| Formula | Space group | System | Functional | Remark | Result |
|---|---|---|---|---|---|
| monoclinic gallium sesquioxide | - | Zr-H pair (Zr_Ga–H_i), 0 charge state, 6-fold coordinated Ga site, Cs symmetry | HSE06 at r2SCAN's lattice | - | mean distance from H to 2 Ga neighbours (for the defect's H, 80-site cell, one k-point) 1.851 Å |
| wz-AlN with a cation-site Y concentration of 8.33% | - | biaxially strained (0%) (0001) film, single Al44Y4N48 SQS, coherent polarization reversal through the layered hexagonal phase | r2SCAN+rVV10 | not checked against measurements | switching barrier 408.0 meV per formula unit; energy of the reversed state relative to the start, with the dopants left in place 0.6 meV per formula unit |
| a single Mn adatom on bare RuAl(110) | - | - | RPBE | the same calculation in r2SCAN+rVV10 missed its lab check on barriers | hopping diffusion barrier in the easiest direction 0.609 eV |
| SiH3N(CH3)2* → SiH2N(CH3)2* + H* on F-precovered, Si-terminated NbSi2(10-12) (16.3 F/nm²) | - | surface cell area 1.53 nm² | rev-vdW-DF2 | the layer has a lower arrangement that the search missed; the surface itself rearranges; the layer rearranges into a higher form than its reference, and a lower one may exist; may include a further rebuilding of the surface | Si-H distance in the transition state (breaking bond) 2.34 Å; magnitude of the transition state's imaginary frequency (rigid slab) 645 cm-1; net Bader charge on the adsorbate in the transition state 0.12 e; zero-point correction to the forward barrier -0.03 eV |
| β-Si3N4(0001) with 6.0 NH2 and 6.0 NH per nm² | - | band of the antisymmetric N-H stretch of NH2 bonded to Si (one mode per cell) at the reacting site before the step N-H* + N-Hf(NH2)3* → (N)2Hf(NH2)2* + NH3 (earlier: HfCl4 binds at N-H and loses Cl as HCl, then NH3 replaces the grafted group's Cl with NH2, releasing HCl (three times)), 1.5 nm² cell | r2SCAN+rVV10 | - | mean length of the stretching bonds 1.013 Å; Cartesian force constant between the bond's two atoms (along the bond) 41.4 eV/Å² |
| gaseous Bi(OMe) | - | name: methoxobismuth | G0W0@ωB97X-D3(BJ)//ωB97X-D3(BJ) | not checked against measurements | binding energy of occupied level 7 (counted from the highest, with levels of like energy grouped) 14.2 eV; binding energy of occupied level 8 (counted from the highest, with levels of like energy grouped) 15.1 eV; binding energy of occupied level 9 (counted from the highest, with levels of like energy grouped) 17.5 eV; binding energy of occupied level 10 (counted from the highest, with levels of like energy grouped) 18.9 eV; binding energy of occupied level 11 (counted from the highest, with levels of like energy grouped) 21.8 eV; binding energy of occupied level 12 (counted from the highest, with levels of like energy grouped) 29.8 eV |
| nitrogen on the oxygen site near the Al2O3/Al0.25Ga0.75N(0001) interface | - | 1.7 Å into amorphous Al2O3 from interface 2 (N face, (000-1), of Al0.25Ga0.75N), site bonded to 3 Al | HSE06 | one site in one model; includes a wider rearrangement of the stack; not converged with the cell's size; this method missed its lab check; includes rebonding | mass-weighted displacement ΔQ between the charge states (+2/0) 12.1 amu^½ Å |
| bare monoclinic HfO2(-111) | - | F atom (in F4Ta; bonded to Ta, and to Hf of the surface; F-Ta 2.00 Å, F-surface Hf 2.20 Å) of reacted TaF5 (split into F4Ta (on Hf and O) and F (on Hf)), coverage 0.76 per nm² | r2SCAN+rVV10 | other products may be lower | height above the adsorbate-free surface's top heavy atom 1.1 Å |
| MgZnO2 (Pmc2₁) with F replacing 1.56% of the O atoms, a dopant density of 6.6×10²⁰ cm⁻³ | - | ordered alloy, periodic array of neutral dopants, site beside 2 Mg and 2 Zn, at the undoped r2SCAN lattice, site symmetry m, no spin-orbit coupling | LAK on r2SCAN geometries | the same calculation in HSE06 missed its lab check; another form is close in energy, and other methods may prefer it | computed change in the band gap on doping (between the host-like band edges) -0.060 eV |
| reaction Ni(acac)2* → Ni(CH3C(O)CHC(CH2)O)(acac)* + H* on Ni/Si-terminated NiSi(111) precovered with 1.3 acac per nm² | - | 1.54 nm² cell, acac: acetylacetonate | optB88-vdW//rev-vdW-DF2 | the same calculation in rev-vdW-DF2 missed its lab check on clean surfaces' barriers | activation barrier from the adsorbed reactant 1.19 eV; energy of the transition state relative to the gas-phase reactant -0.95 eV |
| slab of Si0.5Ge0.5(100)-(2×1) with one Cl at each end of every surface dimer | - | recoil ejection of GeCl from the surface, kick 50° from the outward normal at a random open azimuth to the group GeCl as a whole, which has 2 Ge-Ge and 1 Ge-Si bonds to the surface and whose Ge lies 2.05 Å below the highest atom, 1.22 nm² cell at 0 K | RPBE on r2SCAN geometries | not checked against measurements | frozen-atom removal energy (to take neutral GeCl far away with every atom frozen) 4.05 eV |
| the aqueous equilibrium [Bi(C2H7O7P2)(H2O)7]²⁺ ⇌ [Bi(C2H6O7P2)(H2O)6]⁺ + H2O + H⁺ | - | ligand, in any protonation state: 1-hydroxyethane-1,1-diphosphonate | r2SCAN-D4/SMD//B3LYP-D4 with no outer waters and a literature proton hydration energy | the same calculation in ωB97M-V/SMD missed its lab check; the method's mean absolute error on like measurements is 4.0 log units | pKa at 25 °C -3.5 |
| cubic yttrium sesquioxide | Ia-3 | Ge-N pair (Ge_Y–N_O), charge -1, spin 1/2, on the Y site with 6 O at a mean 2.28 Å, about C1 symmetry, nucleus: Ge with 1 N at 1.82 Å and 2 O at 1.91 to 1.95 Å, part of the defect and with the most spin | HSE06 | this charge is never the stable one | quadrupole coupling eQVzz/h of ⁷³Ge 65.2 MHz; field-gradient asymmetry η 0.25; net spin on the atom (in its Voronoi cell) 0.468 electrons; net s spin on the atom (in its PAW sphere) 0.194 electrons; net p spin on the atom (in its PAW sphere) 0.155 electrons; net d spin on the atom (in its PAW sphere) 0.007 electrons |
| additional titanium atom in an amorphous Si-rich SiN:H matrix with 13 atomic percent hydrogen | - | charge q = +1, average of all cells | r2SCAN | the glass is a bond-switching model | net spin moment (at the start of migration) 1 μB; distance from Ti to its nearest atom (at the start of migration) 1.85 Å; strain energy of the glass (at the start of migration) 5.59 eV |
| Si3H8* → SiH3SiHSiH3* + H* over Si-terminated Mo3Si(110) in the presence of 3.7 PF3 per nm² | - | surface cell area 1.35 nm² | RPBE//rev-vdW-DF2 | not checked against measurements; the layer rearranges into a higher form than its reference, and a lower one may exist | reaction energy (each species adsorbed separately) -0.29 eV |
| alpha-quartz germanium(IV) oxide | - | Ni interstitial, dopant-favourable growth limit, μ_Ni − μ_Ni(elemental) = -0.22 eV | r2SCAN with HSE06 band edges | a lower state may be missing; not checked against measurements | formation energy with Fermi level at valence band top (charge +1) -1.79 eV; formation energy with Fermi level at valence band top (charge 0) 2.92 eV; formation energy with Fermi level at valence band top (charge -1) 8.34 eV |
| the reaction SiCl4* → SiCl3* + Cl* on Si-terminated NiSi2(111) precovered with 13.0 Si per nm² | - | 1.15 nm² cell | rev-vdW-DF2 | not checked against measurements; the surface itself rearranges | reaction energy (each species adsorbed separately) -0.99 eV |
| α-Ga2O3 (R-3c) with Ce on 6.25% of the Ga sites (2.6×10²¹ cm⁻³) | - | periodic array of neutral dopants, at the undoped r2SCAN lattice, no spin-orbit coupling | HSE06 on r2SCAN geometries | not checked against measurements; the valence band edge is ill-defined | computed mean energy of the majority-spin Ce f level in the gap (above the valence band edge) 3.72 eV; computed bottom of the majority-spin Ce f level in the gap (above the valence band edge) 3.71 eV; computed top of the majority-spin Ce f level in the gap (above the valence band edge) 3.72 eV; filling of the majority-spin Ce f level in the gap 100 %; share on Ce of the majority-spin Ce f level in the gap 98 % |
| cubic trinickel silicide | Pm-3m | I interstitial, lowest-energy site, I referenced to gas-phase I2 | PBEsol on rescaled r2SCAN geometries | not checked against measurements; the lowest interstitial has a host atom off its site, which may take a high barrier to reach; the whole cell distorts with the interstitial, so it may depend much on the cell's size; the small cell strains the interstitial, raising its energy | solution energy (without zero-point energy) 7.31 eV; solution energy (with zero-point energy from r2SCAN) 7.33 eV |
| reaction Al(C2H5)2(Cp)* → Al(C2H5)(Cp)* + C2H5* on Al-terminated NiAl(100) | - | - | harmonic transition-state theory on RPBE//rev-vdW-DF2 | an adsorbate's ring lies on the surface, and has nearly left its metal | log10 of the forward rate constant in s⁻¹ (200 °C) 8.5; log10 of the forward rate constant in s⁻¹ (300 °C) 9.2; log10 of the forward rate constant in s⁻¹ (400 °C) 9.8; log10 of the backward rate constant in s⁻¹ (300 °C, per site at unit coverages) 3.9 |
| atomic F adsorbed on Al-terminated Al3Ti(110) precovered with 15.0 F per nm² | - | 1.4 nm² cell | r2SCAN+rVV10//rev-vdW-DF2 | the same calculation in rev-vdW-DF2 missed its lab check on clean surfaces; the surface itself rearranges; the layer rearranges into a higher form than its reference, and a lower one may exist; an adsorbed state may be short-lived; the layer has a lower arrangement that the search missed; may include a further rebuilding of the surface | adsorption energy (negative if bound) -5.21 eV; change in adsorption energy from the clean surface (positive if weaker) 0.04 eV |
| α-cristobalite SiO2(101) with 4.9 single silanols per nm² | - | etch step (*NH)SiF3 + H2O(g) → *NH2 + SiF3(OH)(g) (H2O breaking the last Si-N back bond), 1.63 nm² cell | transition-state theory on RPBE//r2SCAN+rVV10 | r2SCAN+rVV10 missed its lab check on barriers; the reference surface relaxed to a lower form | log10 of the rate of crossing the barrier in s⁻¹ (from the gas at 1 Torr, per free site, 25 °C) -14.9; log10 of the rate of crossing the barrier in s⁻¹ (from the gas at 1 Torr, per free site, 250 °C) -7.8; log10 of the rate of crossing the barrier in s⁻¹ (from the gas at 1 Torr, per free site, 600 °C) -4.0 |
| Ge-Ge bond cleavage in Ge(GeH3)(OH)2-GeH3 (a cluster model of germanium) by OH⁻ in aqueous solution | - | 2 extra explicit H2O, [etchant] = 1 M, associative pathway | ωB97M-V/C-PCM//B3LYP-D4 | this method missed its lab check; ωB97M-V's barriers for Ge and SiGe are far above those from measured etch rates | Gibbs energy barrier at 25 °C (largest rise from the reactants or any minimum reached first) 50.8 kJ/mol; log10 of the Eyring rate per bond in s⁻¹ (25 °C, 1 mol/L of etchant) 3.9 |
| gaseous ZnPh2 | - | name: diphenylzinc | binary-encounter-Bethe (BEB) theory on G0W0 levels//ωB97X-D3(BJ) | not checked against measurements | electron-impact ionization rate coefficient (Maxwellian electrons, kT = 2 eV) 1.3e-15 m³/s; electron-impact ionization rate coefficient (Maxwellian electrons, kT = 3 eV) 8.6e-15 m³/s; electron-impact ionization rate coefficient (Maxwellian electrons, kT = 5 eV) 4.9e-14 m³/s; electron-impact ionization rate coefficient (Maxwellian electrons, kT = 10 eV) 2.3e-13 m³/s |